At the PET-OMAD-S (machine-learned potential) level, Rh₃Zn₂As (P-3m1) shows an atomic volume of 13 Å³/atom. At the PBEsol level, V₇Ir (I4/mmm) shows an atomic volume of 13 Å³/atom. According to r2SCAN, TiMoCo₆ (P-6m2) (at 4 GPa) has an atomic volume of 11 Å³/atom. At the PET-OMAD-S (machine-learned potential) level, HgB₂GeO₆ (R-3) (-1.5% biaxial strain in the (11-20) plane) shows an atomic volume of 10 Å³/atom.